DFT results

According to r2SCAN+rVV10, the reaction OH(surface) + HCl(g) → Cl(surface) + H2O(g) on one-OH-one-H-per-dimer Ge(100)-(2×1) with all OH on the same side of the row, after 2.3 nm⁻² of the OH is displaced by Cl (1.28 nm² supercell) (remark: this method missed its lab check on metals) has a mean reaction energy between zero coverage and this coverage of -0.61 eV and a mean reaction energy between 1.6 nm⁻² and this coverage of -0.60 eV.